## Ag2 Ge1 Te4 Zn1 (I-4), Bi_Te, 1 in every 16 substituted
DFT (LDA) results
remark: doubtful: it includes the strain energy of another functional's geometry
ΔE_sub: 1.07 eV

## In1 Mg14 Sn1 (P4/mmm), Ga_Mg (site 2 of 5), 1 in every 28 substituted
DFT-r2SCAN results
ΔE_sub: -0.30 eV

## awaruite (Ni3Fe), Bi_Ni, 1 in every 24 substituted
DFT-PBEsol results
ΔE_sub: 2.28 eV

## As2 Se6 Sn3 (P-3), Sb_Sn (6-fold site), 1 in every 9 substituted
DFT-HSE06 results
remark: doubtful: it includes the strain energy of another functional's geometry
ΔE_sub: 1.41 eV

## Cs2CdS2 (Ibam), Cu substituting for Cd, 1 in 6
DFT-HSE06 results
ΔE_sub: 1.59 eV

## tetragonal GeO2, Mo_Ge, 1 in every 8 substituted
r2SCAN+D3(BJ) results
ΔE_sub: 0.24 eV

## Hf3 S8 Ti1 (P2), Sn_Hf (site 2 of 3), 1 in every 6 substituted
DFT-HSE06 results
remark: doubtful: it includes the strain energy of another functional's geometry
ΔE_sub: 4.28 eV

## Hf2Sn2S3Se5 (P3m1), As substituting for Se (site 3 of 5), 1 in 15
rVV10 results
ΔE_sub: 1.94 eV

## Cd4ZnS4Se (Imm2), In substituting for Cd (site 4 of 4), 1 in 12
DFT-PBEsol results
ΔE_sub: 0.91 eV

## 6R-TaSe2, P_Se (site 1 of 4), 1 in every 16 substituted
SCAN+rVV10 results
ΔE_sub: 0.80 eV

## Ag2 Cd1 Se2 Si1 Te2 (Fmm2), Bi_Te, 1 in every 8 substituted
DFT (LDA) results
remark: doubtful: it includes the strain energy of another functional's geometry
ΔE_sub: 1.08 eV

## Ni1 Rh4 Si2 (R-3m), As_Si, 1 in every 8 substituted
MACE-MPA-0 (machine-learned potential) results
ΔE_sub: 1.04 eV

## Al2NP (Pmc21), As substituting for N, 1 in 16
MS0 results
remark: doubtful: it includes the strain energy of another functional's geometry
ΔE_sub: 2.20 eV

## Cd5 Hg1 S3 Se3 (Cm), Ga_Cd (site 1 of 5), 1 in every 15 substituted
DFT-r2SCAN results
ΔE_sub: 0.75 eV

## Cr3 Mo4 (I4/mmm), Fe_Cr (8-fold site), 1 in every 15 substituted
rMS-RPBEl results
remark: doubtful: it includes the strain energy of another functional's geometry
ΔE_sub: 0.25 eV

## Co2AuSe4 (I41/amd), Te substituting for Se, 1 in 16
DFT-HSE06 results
ΔE_sub: 0.27 eV

## Ga1 Pd1 Y2 (P4/mmm), Si_Ga, 1 in every 8 substituted
PET-OMat-S (machine-learned potential) results
ΔE_sub: 0.11 eV

## Cu2 P1 Se4 (I-42m), Te_Se, 1 in every 20 substituted
DFT-HSE06 results
remark: doubtful: it includes the strain energy of another functional's geometry
ΔE_sub: 0.22 eV

## Na2 Rb1 Se4 Ta1 (I-42m), Br_Se, 1 in every 16 substituted
PET-OMat-S+D3(BJ) (machine-learned potential) results
ΔE_sub: -0.40 eV

## Ga2PSb (P1), In substituting for Ga (site 4 of 6), 1 in 12
r2SCAN+D3(BJ) results
remark: doubtful: it includes the strain energy of another functional's geometry
ΔE_sub: 0.30 eV

## Ca1 La2 Si2 (P4/mbm), Zn_Si, 1 in every 12 substituted
DFT-HSE06 results
ΔE_sub: 1.49 eV

## Y2GaSi2 (P4/mbm), Sn substituting for Ga, 1 in 6
DFT-r2SCAN results
ΔE_sub: 0.22 eV

## Ni2Cu3Al3 (P-62m), Ga substituting for Al, 1 in 9
DFT-HSE06 results
ΔE_sub: 0.38 eV

## orthorhombic SrSnO3 (Pnma), Y substituting for Sr, 1 in 8
vdW-DF3-opt1 results
remark: doubtful: it includes the strain energy of another functional's geometry
ΔE_sub: -0.84 eV

## Cd2 Mg1 S6 Zn3 (P3m1), Se_S (site 3 of 6), 1 in every 24 substituted
PET-OMat-S (machine-learned potential) results
ΔE_sub: 0.29 eV

## Pt9 Sc1 Sn2 (P4/mmm), In_Sn, 1 in every 4 substituted
DFT-r2SCAN results
ΔE_sub: -0.27 eV

## α-NiMoO4, Au_Mo (site 2 of 2), 1 in every 4 substituted
DFT-PBEsol results
ΔE_sub: 9.23 eV

## As3 Ge1 Pd4 Sr2 (C222), Ba_Sr, 1 in every 6 substituted
optB88-vdW results
remark: doubtful: it includes the strain energy of another functional's geometry
ΔE_sub: 0.05 eV

## C8 Hf2 Nb3 Ta3 (C2/m), Zr_Hf, 1 in every 4 substituted
SevenNet-l3i5 (machine-learned potential) results
ΔE_sub: 0.32 eV

## 6R-TaS2 (R3m), F substituting for S (site 4 of 4), 1 in 16
SevenNet-0 (machine-learned potential) results
remark: doubtful: it includes the strain energy of another functional's geometry
ΔE_sub: -1.88 eV

## Ga1 N1 Ti2 (P63/mmc), Hg_Ga, 1 in every 8 substituted
OFR2 results
remark: doubtful: it includes the strain energy of another functional's geometry
ΔE_sub: 0.90 eV

## Al4 Pd1 Si1 (R-3m), Zn_Al (4-fold site), 1 in every 16 substituted
PET-OMat-S (machine-learned potential) results
ΔE_sub: 0.17 eV